First-principles data

Formula; Symmetry; Case; Method; Remark; Result
dissociation of adsorbed cyclo[C(CHCH3)CH(O)CHCHCH] into cyclo[C(CHCH2)CH(O)CHCHCH]* and H* on Rh(100); -; -; rev-vdW-DF2; -; "length of the breaking C-H bond in the transition state 1.40 angstrom; magnitude of the TS imaginary frequency with the slab atoms held fixed 595 1/cm; Bader charge on the adsorbate in the transition state (net) -0.62 e; ZPVE correction to the forward barrier height -0.15 eV"
amorphous mixed oxide of indium, gallium and zinc in the atomic proportions 5:1:3; -; "O atom (bonded to 4 In; 3.76 Å from the defect) at an O vacancy (charge +2; the missing O was bonded to 1 In and 3 Zn; nearest metals Zn at 2.2 Å, In at 2.2 Å, Zn at 2.3 Å, Zn at 2.3 Å and In at 2.8 Å)"; LAK on r²SCAN geometries; "such values missed their lab check; a learned potential made the glass"; ¹⁷O quadrupolar coupling constant C_Q 2.18 MHz
ordered Mg0.75Cd0.25Te; No. 215; Rh at the Cd position, ordered alloy; r²SCAN+rVV10 with HSE06 band edges; -; lowest stable charge state -1 e
Zr monomer on Al(100); -; -; DFT-PBEsol; the same calculation in r2SCAN+rVV10 missed its lab check on barriers; "Ea for hopping along the fast-diffusion direction 0.641 eV; activation energy for adatom exchange with a surface atom 0.194 eV"